Computed values

Sr₂Sb₂O₂Se₃ (space group C2/m, #12) by r2SCAN shifted to the HSE06 gap → calculated onset above band gap 0.12 eV, onset of direct absorption at 10 per μm 2.01 eV, efficiency of an ideal solar cell 0.5 μm thick by direct absorption 28.4 %
TaSeS₂ (space group Pnma, #62) by r2SCAN meta-GGA → volume 22.6 Å³ per atom
NbNiRuRh (space group Pmmm) by r2SCAN meta-GGA → resistivity times mean free path along worst axis 12.2 ×10⁻¹⁶ Ω m², spin polarisation of current -5 %
La₅O₄(TeO₃)₂Cl₃ (space group C2/m, #12) by HSE06 hybrid DFT → calculated least direct gap 4.97 eV, calculated band gap with spin-orbit coupling 4.84 eV, calculated least direct gap with spin-orbit coupling 4.93 eV